We ran rev-vdW-DF2//r²SCAN+rVV10 on the reaction Te (adatom) + P (top layer) → Te (top layer) + P (adatom) (an adatom's exchange into the top layer) on clean InP(110) surface (1.47 nm² simulation cell) (remark: not checked against measurements; a lower path may exist) and found that its activation barrier is 1.46 eV and its reverse barrier is 0.90 eV.
We ran r²SCAN+rVV10 on the reaction RuCp2 → Ru(C5H5)* + C5H5* (RuCp2 = bis(cyclopentadienyl)ruthenium) on a-HfO2 with an OH site density of 6.7 sites/nm² (1.19 nm² periodic slab model) (remark: this method missed its lab check on barriers; a higher saddle may lie on the way; a lower path may exist; crowded by its periodic images; one patch of a glass that a learned potential made; the saddle covers only part of the step; the saddle may be that of another motion) and found that its activation barrier (from the adsorbed state) is 2.75 eV and its transition-state energy (relative to the separated reactants) is 1.67 eV.